Simulation summary

When adsorbed SiH(CH3)3 on Me-amd-precovered (3.1 nm⁻²) Ru(0001) (1.59 nm² cell, Me-amd: N,N'-dimethylacetamidinate) is calculated with rev-vdW-DF2 (remark: this method missed its lab check on clean surfaces), the adsorption energy (negative if bound) is -0.39 eV.

We ran rev-vdW-DF2 on adsorbed (CH3)3CNH2 on Mo(110) (cyclopentadienyl precoverage 2.3 nm⁻²) (1.75 nm² cell) (remark: this method missed its lab check on clean surfaces) and found that its adsorption energy (negative if bound) is -1.05 eV.